Crystal, System, Theory, Remark, Result
"polar orthorhombic (Pca21) HfO2 with La on 12.5% of the cation sites and compensating vacancies on 3.12% of the O sites, with the dopants clustered on neighbouring sites", "stress-free, Hf28La4O62 cell, single domain, axis 1 the long one and 3 along the polarization as counted from fluorite", r2SCAN+rVV10, not checked against measurements; the polar phase is strongly distorted; functionals disagree widely, "substrate-clamped piezoelectric response d33,f along c -2.67 pm/V"
scandium-doped wurtzite AlN (8.33% of cation sites), "film orientation (0001), +3% biaxial strain, single quasi-random Al44Sc4N48 supercell, mono-domain", PBEsol, not checked against measurements, "d33,eff of a clamped film along the film normal 12.29 pm/V"
Ti-doped polar orthorhombic Hf0.5Zr0.5O2 (Pca2₁) with Ti on 6.25% of cation sites, "film orientation (001), biaxial strain +2%, alloy model: one Hf15Zr15Ti2O64 SQS, domain state: single, tensor axes: 1 = long axis, 3 = P direction from the fluorite reference", PBEsol, not checked against measurements, "d33,eff of a clamped film along the film normal -6.40 pm/V"
scandium-doped wurtzite GaN (50% of cation sites), "film orientation (0001), +2% biaxial strain, single quasi-random Ga24Sc24N48 supercell, mono-domain", LDA, the same calculation in r2SCAN+rVV10 missed its lab check, "d33,eff of a clamped film along the film normal 33.35 pm/V"
polar orthorhombic (Pca21) HfO2 with Y on 6.25% of the cation sites and Nb on 6.25% of the cation sites, "film orientation (001), biaxial strain -2%, alloy model: one Hf28Y2Nb2O64 SQS, domain state: single, tensor axes: 1 = long axis, 3 = P direction from the fluorite reference", LDA, not checked against measurements, "d33,eff of a clamped film along the film normal -2.25 pm/V"
polar orthorhombic (Pca21) Hf0.5Zr0.5O2 with Ca on 3.12% of the cation sites and compensating vacancies on 1.56% of the O sites, "film orientation (001), biaxial strain +1%, alloy model: one Zr16Hf15CaO63 SQS, domain state: single, tensor axes: 1 = long axis, 3 = P direction from the fluorite reference", r2SCAN+rVV10, not checked against measurements, "d33,eff of a clamped film along the film normal -4.55 pm/V"
Ce-doped polar orthorhombic HfO2 (Pca2₁) with Ce on 6.25% of cation sites, "film orientation (001), biaxial strain -1%, alloy model: one Hf30Ce2O64 SQS, domain state: single, tensor axes: 1 = long axis, 3 = P direction from the fluorite reference", LDA, not checked against measurements, "d33,eff of a clamped film along the film normal -3.16 pm/V"
cation-deficient wurtzite AlN with 2.08% of cation sites vacant to compensate Hf on 6.25% of cation sites, "film orientation (0001), +3% biaxial strain, single quasi-random Al44Hf3N48 supercell, mono-domain", r2SCAN+rVV10, this method missed its lab check, "d33,eff of a clamped film along the film normal 11.00 pm/V"